| Formula | Space group | Theory | Remark | γ_surf [J/m²] |
|---|---|---|---|---|
| tetragonal Tl2HgSnTe4 (110) surface | I-42m | r2SCAN | may be polar | 0.39 |